First-principles data

formula  symmetry  method  remark  heat of formation [eV/atom]
SnCdO2  P4mm  PBE+D3(BJ)  -  -1.0
B3N2Sb  P63/mmc  MACE-MPA-0 (machine-learned potential)  doubtful: it includes the strain energy of another functional's geometry  1.6